When dissolved Rh in RuTi [Pm-3m] (rich limits set by the pure elements or spontaneous vacancies, ignoring other compounds) is calculated with PBEsol on r2SCAN geometries (remark: the same calculation in r2SCAN missed its lab check; this route is in doubt), the equilibrium activation energy of diffusion by Ru vacancies, from its most stable site (Ru-rich) is 6.83 eV, the equilibrium activation energy of diffusion by Ti vacancies, from its most stable site (Ru-rich) is 5.86 eV, the equilibrium activation energy of diffusion by Ru vacancies, from its most stable site (Ti-rich) is 5.32 eV and the equilibrium activation energy of diffusion by Ti vacancies, from its most stable site (Ti-rich) is 10.38 eV.